Calculated properties

r2SCAN+rVV10 with HSE06 band edges run on Pnma YCrO3(100) on F-43m SiC(110) finished: valence offset (film less substrate) = -1.75 eV, conduction offset (film less substrate) = 0.455 eV
r2SCAN+rVV10 with HSE06 band edges run on film of MgO (100) on BeO (10-10) finished: valence offset (film less substrate) = 0.480 eV, conduction offset (film less substrate) = -2.42 eV
r2SCAN+rVV10 with HSE06 band edges run on film of SnF3 (111) on SrAu2O4 (100) finished: valence offset (film less substrate) = -0.341 eV, conduction offset (film less substrate) = 0.502 eV
r2SCAN+rVV10 with HSE06 band edges run on film of SnS2 (0001) on Bi2Te2S (0001) finished: valence offset (film less substrate) = -1.89 eV, conduction offset (film less substrate) = 0.163 eV
r2SCAN+rVV10 with HSE06 band edges run on film of CaF2 (111) on TiS2 (0001) finished: valence offset (film less substrate) = -3.29 eV, conduction offset (film less substrate) = 5.59 eV
r2SCAN+rVV10 with HSE06 band edges run on film of Ag2BaSnSe4 (010) on CaMg2Sb2 (10-11) finished: valence offset (film less substrate) = -0.980 eV, conduction offset (film less substrate) = -1.28 eV
r2SCAN+rVV10 with HSE06 band edges run on film of NaCl (100) on CaZrO3 (001), fit 2 finished: valence offset (film less substrate) = -0.571 eV, conduction offset (film less substrate) = 0.482 eV
r2SCAN+rVV10 with HSE06 band edges run on film of CaMg2N2 (0001) on GeSe (100) finished: valence offset (film less substrate) = -0.0648 eV, conduction offset (film less substrate) = 1.91 eV
r2SCAN+rVV10 with HSE06 band edges run on film of BaCu2O2 (100) on SrCu2O2 (100) finished: valence offset (film less substrate) = 0.0803 eV, conduction offset (film less substrate) = -0.429 eV
r2SCAN+rVV10 with HSE06 band edges run on film of Tb2O2Te (103) on SnF3 (110) (remark: 4f levels left out) finished: valence offset (film less substrate) = 1.76 eV, conduction offset (film less substrate) = -0.443 eV
r2SCAN+rVV10 with HSE06 band edges run on film of CuBr (110) on CdTe (110) finished: valence offset (film less substrate) = 0.247 eV, conduction offset (film less substrate) = 1.14 eV
r2SCAN+rVV10 with HSE06 band edges run on film of LiCl (100) on InGaAs2 (001) [zincblende (100)] finished: valence offset (film less substrate) = -3.88 eV, conduction offset (film less substrate) = 3.46 eV
r2SCAN+rVV10 with HSE06 band edges run on Fm-3m KCl(100) on I4/mmm Ca4P2O(001), fit 2 finished: valence offset (film less substrate) = -4.21 eV, conduction offset (film less substrate) = 0.347 eV
r2SCAN+rVV10 with HSE06 band edges run on film of hexagonal BN (0001) on BaZnO2 (10-10) finished: valence offset (film less substrate) = 0.377 eV, conduction offset (film less substrate) = 1.91 eV
r2SCAN+rVV10 with HSE06 band edges run on film of CaCrO4 (100) on V2O5 (001) finished: valence offset (film less substrate) = 1.59 eV, conduction offset (film less substrate) = 2.32 eV
r2SCAN+rVV10 with HSE06 band edges run on film of NaBiO3 (0001) on BaSb2O6 (11-20) finished: valence offset (film less substrate) = 0.797 eV, conduction offset (film less substrate) = -1.43 eV
r2SCAN+rVV10 with HSE06 band edges run on film of MgS (100) on CdP2 (100), fit 2 finished: valence offset (film less substrate) = -1.48 eV, conduction offset (film less substrate) = 0.235 eV
r2SCAN+rVV10 with HSE06 band edges run on Fm-3m SrF2(110) on I-42d CdGeAs2(110) finished: valence offset (film less substrate) = -5.49 eV, conduction offset (film less substrate) = 3.13 eV
r2SCAN+rVV10 with HSE06 band edges run on P63/mmc InSe(0001) on P-3m1 La2O2S(0001) finished: valence offset (film less substrate) = -0.201 eV, conduction offset (film less substrate) = -3.16 eV
r2SCAN+rVV10 with HSE06 band edges run on film of SrTiO3 (110) on AlP (110) finished: valence offset (film less substrate) = -2.91 eV, conduction offset (film less substrate) = -1.84 eV
r2SCAN+rVV10 with HSE06 band edges run on film of Li2S (110) on rhombohedral BaTiO3 (11-20), fit 2 finished: valence offset (film less substrate) = 1.14 eV, conduction offset (film less substrate) = 1.80 eV
r2SCAN+rVV10 with HSE06 band edges run on film of MgO (100) on HfSiO4 (110) finished: valence offset (film less substrate) = 1.79 eV, conduction offset (film less substrate) = 1.19 eV
r2SCAN+rVV10 with HSE06 band edges run on film of SiO2 (001) (I-42d) on Ba3SiO5 (001), fit 3 finished: valence offset (film less substrate) = -3.94 eV, conduction offset (film less substrate) = -1.06 eV
r2SCAN+rVV10 with HSE06 band edges run on film of MoSe2 (0001) on MgB9N (10-11), fit 2 finished: valence offset (film less substrate) = -0.0427 eV, conduction offset (film less substrate) = -0.995 eV